RPBE//rev-vdW-DF2 run on CH₃OH* dissociation to CH₂OH* + H* on the NiSi(111) surface exposing both Ni and Si finished: energy barrier for the surface reaction from the adsorbed initial state = 1.54 eV, Ea,app (from the gas-phase reactant) = 1.30 eV
RPBE//rev-vdW-DF2 run on elementary step AlClF₂* + * → AlF₂* + Cl* on RuAl(100) with Al termination finished: energy barrier for the surface reaction from the adsorbed initial state = 0.94 eV, Ea,app (from the gas-phase reactant) = -1.16 eV